Simulation summary

Crystal, Space group, Method, Result
Ni3HfSc2, "Cmmm, #65", r2SCAN, "electrons per atom (filled shells, Sc 3d) 1.9; band centre from the Fermi level (filled shells, Sc 3d) -2.20 eV; electrons per atom (filled shells, Hf 5d) 3.2; band centre from the Fermi level (filled shells, Hf 5d) -2.77 eV; electrons per atom (filled shells, Ni 3d) 8.8; band centre from the Fermi level (filled shells, Ni 3d) -2.21 eV"
V2MnAg2BaO8, "P-3, #147", r2SCAN+U, magnetisation 0.30 T
FeTb2C4, "Ibam, #72", r2SCAN, bulk modulus 152 GPa
NiCoLaP2, "I-4m2, #119", r2SCAN, shear modulus 64.5 GPa; Young's modulus 164 GPa; Poisson ratio 0.27; density 6.56 g/cm³; hydrostatic bulk modulus 118 GPa; universal anisotropy index 0.83